Computed values

Task: estimate the PBEsol result for Ti2CrN3 (I4/mmm) (-2.25% biaxial strain in the (001) plane, other dimensions held).
Answer: mean distance to the closest neighbouring atom 2.012 angstrom, shortest Ti–neighbor distance in the first coordination shell 1.981 angstrom and d_max from Ti to its first coordination shell 2.169 angstrom

Task: estimate the r²SCAN result for TlInB2O6 (R-3, no. 148) (-3% biaxial strain in the (11-20) plane, other dimensions held).
Answer: mean distance to the closest neighbouring atom 1.523 angstrom, shortest In–neighbor distance in the first coordination shell 2.105 angstrom and d_max from In to its first coordination shell 2.136 angstrom